With LDA, we obtain for PdNiGe2 in Pmn21 a DOS near EF (about ±0.2 eV) of 0.271 states/eV per atom.